DFT results

At the PBEsol level, Zr3Au (P4/mmm) shows a density of states within about 0.2 eV of the Fermi level of 0.721 states/eV per atom, a mean Fermi velocity of 2.970 10⁵ m/s, a Drude plasma energy (mean over directions) of 3.418 eV, a Drude plasma energy (in the basal plane) of 3.647 eV, a Drude plasma energy (along c) of 2.907 eV and a resistivity times mean free path, ρλ (mean over directions) of 18.19 10⁻¹⁶ Ω m².
According to PBEsol, Al₂AuNiTi₂ (P-6m2) has a density of states within about 0.2 eV of the Fermi level of 0.882 states/eV per atom, a shear modulus (Hill average) of 59.30 GPa, a Young's modulus (Hill average) of 156.6 GPa, an elastic constant C11 of 265.1 GPa, an elastic constant C12 of 117.9 GPa and an elastic constant C13 of 96.40 GPa.
According to r2SCAN+rVV10, S₃Se₃WZr₂ (P3m1) has a density of states within about 0.2 eV of the Fermi level of 0.221 states/eV per atom.
At the r2SCAN+rVV10 level, Ag₂CuPt₃ (P-3m1) shows a density of states within about 0.2 eV of the Fermi level of 0.387 states/eV per atom.